Computed values

compound & system & functional & Co-C distance (breaking bond) [Å] & Co-C Mayer bond order (breaking bond) & H-O distance (breaking bond) [Å] & H-O Mayer bond order (breaking bond) & Co-O distance (forming bond) [Å] & Co-O Mayer bond order (forming bond) \\
\hline
the transition state of the gas-phase protolysis Co(CH2CHCH2)(CO)3 + CH3CH(CH3)OH → Co(CH3CH(CH3)O)(CO)3 + CH3CHCH2 & singlet path & ωB97X-D3(BJ) & 2.20 & 0.78 & 1.21 & 0.41 & 1.94 & 0.53 \\